First-principles data

Al6ZrSn intermetallic (space group Amm2)
functional: r²SCAN+rVV10
remark: doubtful
density of states within about 0.2 eV of the Fermi level: 0.364 states/eV per atom

IrPtAl2 intermetallic (space group P4/mmm)
functional: WC
density of states within about 0.2 eV of the Fermi level: 0.210 states/eV per atom
mean Fermi velocity: 10.04 10⁵ m/s

VNb3CN3 (space group P3m1)
functional: r2SCAN
density of states within about 0.2 eV of the Fermi level: 0.402 states/eV per atom

magnesium manganese phosphide MgMnP (space group P4/nmm)
functional: PBEsol
density of states within about 0.2 eV of the Fermi level: 0.509 states/eV per atom
spin polarisation near the Fermi level: -30.61 %
largest spin moment on one atom: 1.528 μB